r2SCAN+rVV10 with HSE06 band edges gives a H vacancy defect in C15H10Cl2O (space group P-1, #2) (site 2i at 0.39 0.85 0.26, in equilibrium with the phases into which the crystal would decompose) (remark: further charges may be stable) an E_f(q = +1, EF = E_VBM) of 1.58 eV, an E_f(q = 0, EF = E_VBM) of 2.37 eV and an E_f(q = -1, EF = E_VBM) of 5.67 eV.
r2SCAN with HSE06 band edges predicts that a Bi vacancy defect in chekhovichite (Bi2Te2O5(TeO3)2) (site 4e at 0.14 0.12 0.08, in the growth that favours it most) has an E_f(q = -3, EF = E_VBM) of 7.62 eV.
r2SCAN with HSE06 band edges predicts that Zn on the Cu site in Cu2ZnSnSe4 (space group I-42m, #121) (in the growth that favours it most) has an E_f(q = +1, EF = E_VBM) of -0.06 eV and an E_f(q = 0, EF = E_VBM) of 0.54 eV.
r2SCAN+rVV10 with HSE06 band edges predicts that Ba on Rb's site in hexagonal Rb3Sb (space group P63/mmc) (site 4f at 1/3 2/3 0.58, in the growth that favours it most) has an E_f(q = +1, EF = E_VBM) of -0.32 eV and an E_f(q = 0, EF = E_VBM) of 0.31 eV.